MoS2, recoiling Mo atom, 2H polytype, bonded to 6 S, 150-atom cell at 0 K, at r2SCAN+rVV10's lattice, kicked about 3° off [10-10], 65° from pointing at a bonded neighbour, on a line that passes 1.4 Å from the Mo atom 2.8 Å ahead
functional: r2SCAN molecular dynamics
maximum PKA displacement at a recoil energy of 29.7 eV: 2.68 angstrom
maximum PKA displacement at a recoil energy of 35.7 eV: 2.95 angstrom
maximum PKA displacement at a recoil energy of 42.8 eV: 3.61 angstrom
maximum PKA displacement at a recoil energy of 46.9 eV: 3.80 angstrom
maximum PKA displacement at a recoil energy of 51.4 eV: 4.94 angstrom